Calculated properties

Compound, Space group, Method, Result
La3Rh8Sr, R3m, r²SCAN, spectral width of the indefinite-permittivity range 0.00 eV; mean imaginary part of the interband dielectric function from 800 to 2500 nm 50
Nb5V, Cmmm, r²SCAN, DOS at the Fermi level 1.17 per eV per atom
Ba2RhRuSi2, P-4m2, r2SCAN+rVV10, modulus of rigidity (G) 20.5 GPa; E-modulus 50.8 GPa; Poisson ratio 0.24; theoretical density 5.32 g cm⁻³; bulk modulus B 23.4 GPa; universal elastic anisotropy (AU) 6.6
Cu3Ag3Zn2, Pm, r²SCAN, DOS at the Fermi level 0.26 per eV per atom
BrF2HgNa, P21/m, r2SCAN+rVV10 shifted to the HSE06 gap, refractive index nb at 589 nm 1.73; refractive index n for 589 nm light polarised at 42° to the c axis 1.76; refractive index at 589 nm in a direction 27° from the a axis 1.99
AlSbTi4, C2/m, r²SCAN, net magnetization 0.076 T; spin polarization at the Fermi level 23 %
C12H15ClN2OS, P-1, r2SCAN+rVV10, 44 component of the elastic stiffness tensor in Voigt notation 5.2 GPa; 55 component of the elastic stiffness tensor in Voigt notation 6.4 GPa; 66 component of the elastic stiffness tensor in Voigt notation 5.4 GPa; 14 component of the elastic stiffness tensor in Voigt notation 2.8 GPa; 15 component of the elastic stiffness tensor in Voigt notation -0.1 GPa; 16 component of the elastic stiffness tensor in Voigt notation -1.6 GPa
Au2CaF8, P4/mcc, r²SCAN, average Bader charge of Ca 1.72 e; average Bader charge of Au 1.58 e; average Bader charge of F -0.61 e